First-principles data

According to HISS, interstitial C near the interface of SiO2 on the polar faces of 4H-SiC (2.1 Å into the amorphous SiO2 from interface 1, the Si face, (0001), of 4H-SiC against SiO2, bonded to 1 O at charge +2, bonded to 1 H + 1 O + 1 Si at charge -1) (remark: one site in one model; shallow levels aren't counted; the defect moves or rebonds away from this site; its depth differs with its charge) has a thermodynamically stable charge state with E_F at the 4H-SiC valence band maximum of 2 e.

At the HSE06 (partly with r2SCAN force constants) + T-matrix and Boltzmann transport level, a sodium-on-gallium substitution (NaGa) in monoclinic Ga2O3 (octahedral Ga site, -2 charge state, free-carrier scattering neglected, defect concentration 1×10²⁰ cm⁻³) (remark: the same calculation in r2SCAN missed its lab check on dopants that give free carriers; the defect's scattering is probably a little low) shows a mean phonon scattering rate at 1.5 THz due solely to defect-induced IFC changes of 1.3 ns⁻¹, a mean phonon scattering rate at 2 THz due solely to defect-induced IFC changes of 5.8 ns⁻¹, a mean phonon scattering rate at 3 THz due solely to defect-induced IFC changes of 47 ns⁻¹, a mean phonon scattering rate at 4 THz due solely to defect-induced IFC changes of 77 ns⁻¹ and a mean phonon scattering rate at 6 THz due solely to defect-induced IFC changes of 82 ns⁻¹.

At the r2SCAN on HSE06 geometries level, a pair made of a carbon-on-nitrogen substitution and a hydrogen interstitial defect (C_N–H_i) in sinoite (Si2N2O) (charge -1, spin 1/2, about C1 symmetry, nucleus: Si with 1 O at 1.64 Å, 2 N at 1.73 to 1.74 Å and 1 C at 1.77 Å, 2.21 Å from the atom with the most spin) (remark: this charge is never the stable one; the isotropic part lacks core polarization) shows an isotropic hyperfine constant a(²⁹Si) of -9.78 MHz and an axial component b of the ²⁹Si hyperfine tensor (A∥ = a + 2b) of -2.31 MHz.

At the r2SCAN meta-GGA level, O_i point defect near the interface of a-HfO2 on a-SiO2 (1.8 Å into the amorphous HfO2 from interface 2, bonded to 4 Hf at charge +2, bonded to 2 Hf + 1 Si at charge -2) (remark: one site in one model; a metastable level in HSE06; includes a wider rearrangement of the stack; the defect moves or rebonds away from this site; not converged with the cell's size; the same calculation in HSE06 missed its lab check) shows an E(+2/+1) − E_V, with E_V of amorphous HfO2 of 0.69 eV, an E(+1/0) − E_V, with E_V of amorphous HfO2 of 0.28 eV and an E(0/-1) − E_V, with E_V of amorphous HfO2 of 1.11 eV.

According to DFT (PBEsol), diffusion of Se along the fcc Ag Σ5 (310)[001] symmetric tilt GB (remark: the same calculation in r2SCAN missed its lab check) has a vacancy-mediated migration barrier of substitutional Se on Ag sites along [001], as an Se–vacancy pair of 0.49 eV, a vacancy-mediated migration barrier of substitutional Se on Ag sites along [1-30], as an Se–vacancy pair of 0.86 eV and a selenium interstitial or interstitialcy migration barrier in the [1-30] direction of 0.63 eV.

According to r2SCAN + Boltzmann transport with a constant relaxation time, SrHg2In2 (space group I4/mmm) (r2SCAN structure) (remark: this method missed its lab check on Hall coefficients for a constant mean free path; a component's sign depends on the scattering that is assumed) has a low-field ordinary Hall constant at 295 K for a field applied along the a direction (positive if hole-like) of 2.69 ×10⁻¹⁰ m³/C, a weak-field ordinary Hall constant at 295 K for a c-axis field (positive if hole-like) of -0.869 ×10⁻¹⁰ m³/C and an ordinary ⟨R_H⟩ (295 K, B → 0, orientation average) of 1.51 ×10⁻¹⁰ m³/C.

At the r2SCAN-D4//ωB97X-D3(BJ) level, the gas-phase dissociation HfCl3(OMe) → HfCl2(OMe) + Cl (remark: not checked against measurements) shows a bond cleavage energy at 0 K of 5.29 eV.

At the CCSD(T)//ωB97X-D3(BJ) level, the gas-phase dissociation Zn(OMe) → Zn + OCH3 (remark: not checked against measurements) shows a bond cleavage energy at 0 K of 1.25 eV.

At the DD-PBE0 level, one added water molecule (whole or as two hydroxyls) in amorphous In-Ga-Zn oxide (In:Ga:Zn = 4:1:1) (at a site beside a void where it rests at charge 0 as two hydroxyls, with O bonded to Ga at 1.86 Å, In at 2.19 Å, and O bonded to Zn at 2.10 Å, In at 2.25 Å, In at 2.27 Å) (remark: a learned potential made the glass; not checked against measurements, and a related check on crystals missed; one site in one model) shows a reaction energy for dissociation of the molecule into two hydroxyls of -0.59 eV.

At the HSE06 on r2SCAN geometries level, Al2O3 (space group R-3c) (corundum-type structure, in tension along [0001], other stresses relaxed) (remark: past the first instability in r2SCAN; on a coarse k-mesh that may miss the band edges) shows an E_g at the highest stress reached with r2SCAN of 4.61 eV.

According to r2SCAN meta-GGA, 4H-SiC (space group P63mc) (4H polytype, quasi-cubic (k) Si site) has a smallest eigenvalue of the on-site force-constant matrix of Si of 25.7 eV/Å², an on-site force constant of Si along the intermediate principal axis of 26.7 eV/Å² and a maximum principal value of the onsite force-constant tensor Φ_ii of the silicon atom of 26.7 eV/Å².

According to r2SCAN on HSE06 geometries, a chromium-on-gallium substitution (CrGa) in InGaZnO4 (space group P2/m) (Ga and Zn ordered in rows, charge 0, spin 3/2, about Cs symmetry, nucleus: O with 1 Ga at 1.86 Å, 1 Cr at 1.94 Å and 1 Zn at 2.01 Å, 1.94 Å from the atom with the most spin, mean of 2 alike) (remark: in a test radical the isotropic part was over 25% off the all-electron value) has an isotropic part of the ¹⁷O hyperfine tensor of -9.62 MHz and an axial component of the ¹⁷O hyperfine tensor, (A∥ − A_iso)/2 of 2.12 MHz.